Calculated properties

Compound & Theory & Remark & DOS within ~0.2 eV of E_F [states/eV per atom] \\
\hline
cubic niobium nitride & PBEsol & doubtful & 0.433 \\